Computed values

compound  space group  case  functional  lowest optical phonon at the zone centre (negative if imaginary) [cm⁻¹]
Mo2TiSi2C5  R3m  -2% (0001) biaxial strain  r2SCAN  42.85